* NaCdP (space group P6_3mc): BLYP (remark: without LO-TO splitting) highest phonon wavenumber at q = 0 (without LO–TO splitting) 247 1/cm
* Hg4SeTe3 (space group R3m): TPSS (remark: doubtful: it includes the strain energy of another functional's geometry) E_f -0.12 eV atom⁻¹
* Co2GaAl (space group P4/mmm), -1% biaxial strain in the (110) plane: PET-MAD-S 1.6 (machine-learned potential) E_strain 2.885 meV atom⁻¹, average of the two in-plane principal stresses (tension taken as positive) -4.138 GPa
* Li2Sn2O5 (space group Ccc2): GGA-PBEsol average volume per atom 15.1 Å^3/atom